{"compound": "monoclinic VNbO5", "space_group": "Cm", "system": "+1.6% biaxial strain in the (001) plane, other dimensions held", "method": "HSEsol", "computed bandgap [eV]": 3.03}